DFT results

According to r2SCAN, Sc3Mg7N2 (space group P6_3/mmc) has a mean atomic volume of 19 Å3/atom.
According to r2SCAN+rVV10, Tb4FeCr3O12 (space group P2_1/c) (remark: without scattering by spins) has a r2SCAN-BTE κl ∥ a at 300 K of 7.22 W/mK, a b-axis κl at T = 300 K obtained by solving the BTE with the r²SCAN functional of 7.93 W/mK, a lattice thermal conductivity along [001] at 300 K obtained by solving the BTE with r2SCAN force constants of 6.99 W/mK, an isotropic average of the lattice thermal conductivity tensor at 300 K without isotopic disorder (phonon Boltzmann equation, r2SCAN meta-GGA) of 7.39 W/mK and a r2SCAN-BTE phonon thermal conductivity at 300 K, maximised over all directions of 7.93 W/mK.
At the r2SCAN level, orthorhombic lanthanum scandate shows a r2SCAN-BTE phonon thermal conductivity at 300 K, maximised over all directions of 5.54 W/mK.
At the G0W0 with the Bethe-Salpeter equation (from r2SCAN) level, SrHg3Ti4O12 (space group P6_3/mcm) (remark: estimated for the indirect exciton, with the direct one at 2.77 eV) shows a calculated optical energy gap from BSE on top of G0W0 of 2.57 eV.
According to rev-vdW-DF2, GaSiSe3 (space group R-3) has a calculated band gap Eg of 0.6 eV.
According to spin-polarised G0W0@r2SCAN (with r2SCAN+U's spin-orbit coupling added), alpha-nickel(II) sulfide (space group P6_3/mmc) (start: r²SCAN) has a QP gap Eg (G0W0/r2SCAN, with spin-orbit interaction) of 1.20 eV, an exchange splitting of the conduction band edge from G0W0 on top of r2SCAN including spin-orbit coupling of 0.00 eV and a position of the lowest empty d state relative to the CBM from r²SCAN-based G₀W₀ with spin-orbit coupling of 0.00 eV.
At the r2SCAN+rVV10 level, GaGe2SbTe6 (space group P-31c) shows an incompressibility of 28 GPa.
At the r2SCAN+U level, Pt2VO6 (space group C2/m) shows a density of 9.01 g/cc and an energy above the lowest-energy combination of other phases of 28 meV/atom.
According to HSE06+D3, thionyl fluoride (SOF2) (space group P2_1) has an enthalpy of formation of -1.6 eV/atom.
At the r2SCAN level, BaIr2BeB (space group I4mm) shows a mean atomic volume of 19 Å3/atom.
At the PBEsol, with HSE06's band energies level, AgZn2GaSe4 (space group I-42m) (carriers: electrons) shows an acoustic-mode share of the resistance to electron transport, to the nearest 5 percent of 0.00 % and an electron density-of-states effective mass (HSE06) of 0.13 mₑ.
According to r2SCAN+rVV10, BeAl2Se4 (space group Pmn2_1) has a shear modulus of elasticity of 31 GPa and a modulus of elasticity in tension of 78 GPa.
At the r2SCAN+rVV10 level, Ba4GaSb3O12 (space group R-3m) shows a mean atomic volume of 14 Å3/atom.
At the r2SCAN level, SrIr2O6 (0 0 1) (space group C2/m) shows a work function φ of 3.0 eV.
At the first-order quasi-harmonic phonons in HSE06 (with r2SCAN's k-mesh correction) level, YAgO2 (space group R-3m) shows a quasi-harmonic atomic volume at 300 K (HSE06) of 16.63 Å3/atom and a proportion of the positive thermal expansion contribution cancelled by negative-Grüneisen phonons at 300 K in HSE06 of 23 %.
At the r2SCAN+rVV10 level, Li5Te4F (space group I-4) shows a mean atomic volume of 21 Å3/atom.
According to r2SCAN, Tm5Pb3Ge (space group C2/m) has a density of 10.54 g/cc, an energy above the lowest-energy combination of other phases of 8 meV/atom and a N(EF) of 0.34 per eV per atom.
According to r2SCAN, Pr4W8Si8C3 (space group P4/mmm) has a mean atomic volume of 17 Å3/atom.
At the r2SCAN level, Ir8Pt8BeSi7 (space group F-43m) shows a magnetic moment per atom of 0.0 μ_B/atom.
At the r2SCAN, Reuss's bound at 300 K level, NiGaAl2 (space group Pnma) shows a bulk modulus (Reuss bound) at 300 K calculated with r²SCAN of 113.4 GPa.
According to r2SCAN+rVV10, TlNbI2Br4 (space group P1) has an incompressibility of 12 GPa.
According to r2SCAN, Li2Zr3N4 (space group P-3m1) has a mean atomic volume of 11 Å3/atom.
According to r2SCAN, MnFeSi2 (2 0 1) (space group P2_1) has an E_surf of 1.9 J m-2.
According to r2SCAN, PaB12 (space group P6_3/mmc) has an enthalpy of formation of -0.2 eV/atom.
At the r2SCAN+U level, Bi4TaV3O16 (space group P2) shows an enthalpy of formation of -2.1 eV/atom.
At the r2SCAN level, Bi2MgO6 (space group P321) shows a magnetic moment per atom of 0.0 μ_B/atom.
At the r2SCAN+DMFT at 600 K with a fixed double counting level, Dy11Mn12C18 (space group I-43m) shows a resistivity change with the assumed scattering rate scaled by 0.1 of 38 %, a DMFT power factor in the paramagnetic state at 600 K of 0.0 μW/(cm K²) and an electronic contribution to the thermal conductivity of the paramagnetic phase at 600 K (DMFT) of 5.6 W/mK.
According to r2SCAN+rVV10, MgSnAsP (space group I212121) has a r2SCAN-BTE κl ∥ a at 300 K of 12.28 W/mK, a b-axis κl at T = 300 K obtained by solving the BTE with the r²SCAN functional of 12.83 W/mK, a lattice thermal conductivity along [001] at 300 K obtained by solving the BTE with r2SCAN force constants of 13.13 W/mK, a Λ50 at 300 K (phonon BTE, r2SCAN) of 204.4 nm, an isotropic average of the lattice thermal conductivity tensor at 300 K without isotopic disorder (phonon Boltzmann equation, r2SCAN meta-GGA) of 13.13 W/mK and a r2SCAN BTE 4ph share of heat-carrying phonon scattering at T = 300 K of 8.9 %.
According to HSE06, Cs2Zn3Se4 (space group Ibam) has a magnetic moment per atom of 0.0 μ_B/atom.
At the r2SCAN+rVV10 level, the (10-1) surface of (C2H6)(CH4)(HCl)2(PBrF2) (space group P1) (another cut) shows an E_surf of 0.1 J m-2.
According to r2SCAN+DMFT at 600 K, paramagnetic, with an assumed rate for phonons, Ni14O15 (space group C2/m) (double counting: following, bands: r2scan, kelvin: 600) has an electrical resistivity at 600 K from dynamical mean-field theory of 396 μΩ cm.
According to r2SCAN+rVV10, (SF3)(BF4) (space group I23) has a density of 1.30 g/cc, an energy above the lowest-energy combination of other phases of 33 meV/atom and an atomisation energy per atom of 4.05 eV/atom.